{"formula": "Y4Bi4AuRhSn6O28", "sg": "P1", "xc": "r2SCANh", "calculated band gap [eV]": 1.16}